First-principles data

Formula & System & Functional & Remark & Segregation energy from the film's middle (negative if favorable) [eV per La] \\
\hline
substrate-free ZrO$_{2}$ film with a thickness of 6 cation layers, cut parallel to the (111) plane of the polar Pca21 crystal & polar along c, 1×2 in-plane supercell, 2 ion pairs adsorbed (OH⁻ on the positive side, H⁺ on the negative side), 2 substitutional lanthanum on zirconium sites and 1 oxygen vacancy per 92 Å² supercell, dopants in the cation plane nearest the negative polar surface & LDA on r2SCAN+rVV10 geometries & the same calculation in r2SCAN+rVV10 missed its lab check; includes a lasting rearrangement of the host & -1.458 \\